DFT results

1. low-density non-crystalline InGaZnO$_4$ (mass density 4.75 g/cm³), O atom (bonded to 1 In and 2 Ga; 2.89 Å from the defect) at an O vacancy (charge 0; the missing O was bonded to 2 Ga and 1 Zn; nearest metals Zn at 1.3 Å, Ga at 1.6 Å, Ga at 1.7 Å, Ga at 3.5 Å and In at 3.8 Å): HSE06 on r2SCAN geometries (remark: such values missed their lab check; a learned potential made the glass) quadrupole coupling C_Q of ¹⁷O 5.93 MHz
2. adsorbed CH$_2$CNCH on Ir(111): rev-vdW-DF2 net Bader charge on the adsorbate -0.30 e, work function change on adsorption (one adsorbate per 1.03 nm²) -0.20 eV, highest harmonic wavenumber of the adsorbate 3011 cm-1
3. gaseous SiEt(NMe2), name: (dimethylamido)(ethyl)silicon: ωB97M-V without VV10//ωB97X-D3(BJ) (remark: not checked against measurements) mean static electronic polarizability 14.2 Å³
4. gas-phase ion-pair formation e⁻ + SiBr(NMe2)2 → SiBr(NMe2)⁺ + NMe2⁻ + e⁻: PBE0-D3(BJ)//ωB97X-D3(BJ) (remark: not checked against measurements) thermochemical threshold energy at 0 K 9.92 eV
5. O vacancy with added N near the interface of amorphous HfO2 on monolayer WSe2, depth in a-HfO$_2$ = 2.0 Å, relative to interface 1: r2SCAN+rVV10 (remark: one site in one model; not checked against measurements) binding energy (positive if bound) relative to a free N atom (charge 0 before and after) 6.50 eV
6. N on O's site near the interface of amorphous SiO2 on amorphous InGaZnO4 (model 2), 1.8 Å into the amorphous SiO2 from interface 1: HISS (remark: one site in one model; one charge is only metastable; includes a wider rearrangement of the stack; the same calculation in HSE06 missed its lab check) transition level above valence band of amorphous InGaZnO4 (+3/+2) -0.04 eV
7. orthorhombic tantalum rhenium silicide TaReSi (space group Ima2), r²SCAN geometry, c < a < b setting: r2SCAN + SOC + Boltzmann transport with a constant relaxation time (remark: the same calculation in r2SCAN missed its lab check on Hall coefficients for a constant mean free path) ordinary weak-field Hall coefficient at 295 K (negative if electron-like) (field along a) 11.0 ×10⁻¹⁰ m³/C, ordinary weak-field Hall coefficient at 295 K (negative if electron-like) (field along b) -15.2 ×10⁻¹⁰ m³/C, ordinary weak-field Hall coefficient at 295 K (negative if electron-like) (field along c) -6.43 ×10⁻¹⁰ m³/C, ordinary weak-field Hall coefficient at 295 K (negative if electron-like) (averaged over directions) -3.55 ×10⁻¹⁰ m³/C
8. gas-phase dissociation Cu(acac)(NH3)⁺ → Cu(NH3)⁺ + acac, acac: acetylacetonato: ωB97M-V//ωB97X-D3(BJ) (remark: not checked against measurements; the double hybrid and the other functionals disagree) dissociation energy at 0 K 3.15 eV
9. clean AlN(10$\bar{1}$0), Cl atom (bonded to Hf, and to Al of the surface; one of 4 alike) of intact adsorbed HfCl4, coverage 1.08 × 10¹⁴ cm⁻²: PBEsol ΔSCF on r2SCAN+rVV10 geometries (remark: its lab check passed, but had no case like this) core-level Cl 2p3/2 binding energy (from the vacuum level of the adsorbate-free surface, calibrated to one measured line) 204.47 eV
10. amorphous mixed oxide of indium, gallium and zinc in the atomic proportions 1:1:2, O atom (bonded to 1 In, 1 Ga and 1 Zn; 3.11 Å from the defect) at an O vacancy holding two H (charge +2; as one H on metal and a hydroxyl; the missing O was bonded to 1 In, 1 Ga and 2 Zn; nearest metals In at 2.0 Å, Zn at 2.2 Å, Zn at 2.4 Å, Ga at 2.6 Å and Zn at 3.5 Å): LAK on r2SCAN geometries (remark: such values missed their lab check; a learned potential made the glass; includes a lasting rearrangement of the glass) quadrupole coupling C_Q of ¹⁷O 4.07 MHz
11. 4H-SiC(0001), with one OH on each top Si atom, reaction O-H* + Hf(NMe2)4 → O-Hf(NMe2)3* + HNMe2 (first ligand exchange), 0.98 nm² surface cell: RPBE//r2SCAN+rVV10 (remark: not checked against measurements; on the hexagonally stacked one of this polytype's two terraces; other bonds change too) reaction energy (from the separated reactants to the separated products) -0.40 eV, reaction energy (from the separated reactants to the adsorbed products, before desorption) 1.36 eV
12. the gas-phase reaction Bi(NiPr2)3 → BiH(NiPr2)2 + iPrN=CMe2: PBE0-D3(BJ) magnitude of the transition state's imaginary frequency 563 cm-1, C-H distance in the transition state (breaking bond) 1.322 Å, Bi-N distance in the transition state (breaking bond) 2.597 Å, Bi-H distance in the transition state (forming bond) 2.030 Å